Calculated properties

Task: estimate the PBE+D3(BJ) result for NbPt2S2Te4 in P3m1.
Answer: lattice constant a 3.795 Å, lattice constant c 16.25 Å, density 8.667 g/cm³, mean distance to the nearest neighbour 2.607 Å, shortest distance from S to its first shell of neighbours 2.485 Å and longest distance from S to its first shell of neighbours 2.534 Å

Q: What does DFT (PBEsol) give for zinc-blende CdTe in F-43m (+1% axial strain along [111] at fixed cross-section)?
A: The energy relative to the unstrained cell is 0.521 meV/atom and the uniaxial stress, positive in tension is 0.674 GPa.

Task: estimate the r2SCAN meta-GGA result for HfZrN2 in P-6m2 (P-6m2 order with 25% unlike pairs).
Answer: density of states within about 0.4 eV of the Fermi level 0.242 states/eV per atom

Task: estimate the CHGNet 0.3.0+D3(BJ) (machine-learned potential) result for hexagonal K3Sb.
Answer: lowest optical phonon at the zone centre (negative if imaginary) 32.45 cm⁻¹

Task: estimate the r2SCAN meta-GGA result for triclinic Li4AlGa3O8 in P1.
Answer: calculated band gap 4.36 eV

Q: What does SevenNet-l3i5 (machine-learned potential) give for InGaCuO4 in R3m (-1% uniaxial strain along [0001])?
A: The volume is 11.9 Å³/atom.

Task: estimate the DFT (PBEsol) result for ScAlO3 perovskite in Pnma (+3% uniaxial strain along [001], other dimensions held) (remark: doubtful: the differences between the cells may be largely numerical noise or rounding).
Answer: hole mass (harmonic mean over directions) 1.074 m_e

Task: estimate the PBE+D3(BJ) result for trigonal Ga4Te3Se in P3m1.
Answer: shear modulus (Hill average) 17.40 GPa, Young's modulus (Hill average) 43.28 GPa, elastic constant C11 75.21 GPa, elastic constant C12 19.38 GPa and elastic constant C13 10.97 GPa

Q: What does r2SCAN meta-GGA give for rhombohedral MnBi2Te4 in R-3m (uniaxial strain ε = -4.5% along [11-20])?
A: The net magnetic moment is 0.71 μB/atom.

Task: estimate the MACE-MPA-0 (machine-learned potential) result for BaAg2ZrTe4 in Cmm2 (at 2 GPa).
Answer: lowest optical phonon at the zone centre (negative if imaginary) 16.96 cm⁻¹

Task: estimate the DFT (PBE) result for orthorhombic HfTiO4 in Pmn21.
Answer: volume 11.7 Å³/atom

Q: What does DFT (PBEsol) give for orthorhombic TiVGe4 in F222 (under biaxial strain of -2.4% in the (001) plane)?
A: The lattice constant a is 4.787 Å, the lattice constant b is 8.215 Å, the lattice constant c is 8.761 Å, the density is 7.507 g/cm³, the mean distance to the nearest neighbour is 2.586 Å and the shortest distance from V to its first shell of neighbours is 2.592 Å.